Calculated properties

With HSE06-D3(BJ)//r²SCAN+rVV10, we obtain for the reaction Ga(acnac)3* → Ga vacancy + Ga(acnac)3(g) (acnac = 4-iminopent-2-en-2-olate) at a top Ga atom (originally bonded to 3 F and 2 O) on fluorinated β-Ga2O3(010), with 11.6 F per nm² (1.37 nm² cell) (remark: not checked against measurements; a state may be metastable; the surface is metastable, as it has a lower form) a ΔE_des of the etch product of 5.86 eV.

Calculations on the etch step (*As)(*Cl)GaCl2 → the surface without it + GaCl3(g) (GaCl3 leaving; once the site has reacted with 3 Cl2) on bare (110) facet of In₀.₅Ga₀.₅As (periodic surface cell, 1.46 nm² in area) with r²SCAN+rVV10 (remark: not checked against measurements; no saddle was found; the alloy is an ordered stand-in) yield a barrier height of 1.21 eV.

Calculations on a Pca2_1 ZrO₂ (111) slab in vacuum (5 cation layers) (polar along c, each face carrying 1 HCl per 46 Å² surface cell) with r²SCAN+rVV10 (remark: not checked against measurements; it may have no barrier to the lower form; sensitive to the arrangement of H; only metastable; the k-mesh can miss a band edge) yield an electron affinity from the bulk CBM at the positive polar surface of 3.15 eV.

With r²SCAN molecular dynamics, we obtain for a recoiling N atom in GaN (P63mc) (wurtzite structure, bonded to 4 Ga, 192-atom cell at 0 K, kicked about 3° off [000-1], 3° from pointing at a bonded neighbour, on a line that passes 0.1 Å from the Ga atom 1.9 Å ahead) (remark: not checked against measurements; the pseudopotentials are a few % off in the closest collision; from the kinematics of one head-on collision with a free atom) a minimum xenon ion kinetic energy to reach the recoil threshold for any stable defect of 203 eV and a threshold electron energy for any lasting knock-on damage of 339 keV.